Simulation summary

compound & case & theory & remark & isotropic ¹¹⁵In hyperfine coupling [MHz] & principal ¹¹⁵In hyperfine value (smallest in size) [MHz] & principal ¹¹⁵In hyperfine value (middle in size) [MHz] & principal ¹¹⁵In hyperfine value (largest in size) [MHz] \\
\hline
InGaZnO$_4$ in the amorphous state & In atom (neighbours O at 2.05, 2.10, 2.17, 2.19 and 2.21 Å; nearest metal Ga at 2.97 Å; 2.49 Å from the defect) at an O vacancy (charge +1; the missing O was bonded to 3 In and 1 Zn; nearest metals In at 1.8 Å, Zn at 1.9 Å, In at 2.5 Å, In at 2.6 Å and Ga at 3.5 Å) & HSE06 on r2SCAN geometries & not checked against measurements; a learned potential made the glass; this method's Ga and In couplings were 30 to 70% too small in two measured radicals; the isotropic part lacks core polarization; this form is never the stable one in HSE06 & -18.5 & -15.2 & -20.0 & -20.4 \\